Within HSE06, tetragonal Ca2CoSn8 in P4/mmm is found to have a density of states within about 0.4 eV of the Fermi level of 0.349 states/eV per atom.

Within r²SCAN, Mn_Ni (next to 4 Fe and 8 Ni) in tetragonal FePtPdNi5 in P4/mmm (1 in 20) is found to have a density of states within about 0.4 eV of the Fermi level of 0.850 states/eV per atom, a spin polarisation near the Fermi level of -57.07 %, a net spin moment of the cell of 32.22 μB and a largest spin moment on one atom of 3.647 μB.

monoclinic Ba2Co5Ge4 in C2/m was studied in PET-OMat-S (machine-learned potential), where its bulk modulus equals 69 GPa.

The (11-20) facet of hexagonal La2CuZnSi2 in P-6m2 (6.2 Å film) was studied in HSE06, where its calculated band gap equals 0.0 eV.

Within GGA-PBEsol, a (11-20) film of InAu2SbBi2 (about 9 Å thick (on the ordered crystal's own axes), with Ag for the outermost In) is found to have a mean distance to the nearest neighbour of 2.773 Å, a height between the outermost atoms of 8.003 Å and a distance from a replaced site to the nearest atom of the rest of the film of 2.721 Å.

The (100) facet of tetragonal BaPd2Sn2 in P4/nmm (9.5 Å film) was studied in HSE06, where its work function equals 3.7 eV.

orthorhombic MgPt4Ni2Pd2 in Imm2 was studied in BLYP (remark: doubtful: it includes the strain energy of another functional's geometry), where its energy of formation equals -0.2 eV per atom.

Within DD-RSH-CAM, In4P3As in Pmm2 is found to have a calculated widest gap near the Fermi level of 1.022 eV and a calculated gap between filled and empty levels of 1.022 eV.